Within TM, a neutral Sb vacancy (site 1 of 3) in Ga2Al6As5Sb3 in Cm (48-atom cell) (remark: doubtful) is found to have a net μ$_{spin}$ per cell of 1 μB.

Ca substituting for Sr (site 1 of 2) in Sr2Cu in Pnma (1 in 16) was studied in HSE06, where its DOS near E$_F$ (about ±0.4 eV) equals 0.686 states/eV per atom.

Within HSE06, a neutral Hf vacancy (site 2 of 3) in Hf5NbRu6 in Immm (24-atom cell) is found to have a DOS near E$_F$ (about ±0.4 eV) of 0.189 states/eV per atom.

Zn substituting for Na in NaAg2BiBr6 in R3 (1 in 4) was studied in WC, where its theoretical largest energy gap near the Fermi level equals 1.202 eV and its theoretical electronic gap between occupied and empty levels equals 0.000 eV.

The neutral Pt vacancy (VPt) in Pt$_2$CuAl in I4/mmm (32-atom simulation cell) was studied in M06-SX, where its DOS near E$_F$ (about ±0.4 eV) equals 0.163 states/eV per atom.

Within PBEsol, Sc on the Hf site (ScHf) (8-fold site) in Hf$_3$GeO$_8$ in I$\bar{4}$2m (1 of 12 replaced) (remark: doubtful) is found to have a ΔE$_{sub}$ of 2.73 eV.

Within PBEsol, CaLaRh$_4$In$_2$ in P$\bar{6}$m2 is found to have a DOS near E$_F$ (about ±0.2 eV) of 0.613 states/eV per atom, a modulus of rigidity (Hill average) of 36.09 GPa, a Hill-averaged Young's modulus of 94.07 GPa, a second-order elastic constant C$_{11}$ of 157.5 GPa, a second-order elastic constant C$_{12}$ of 70.91 GPa and a second-order elastic constant C$_{13}$ of 51.00 GPa.

A neutral H interstitial in SrNbO3 in I4/mcm (30-atom cell, from the pure elements) was studied in MACE-MPA-0 (machine-learned potential), where its E$_{form}$ equals 0.91 eV.